GaSBr (P3m1, No. 156); r2SCAN meta-GGA; r2SCAN starting-point direct band gap 1.96 eV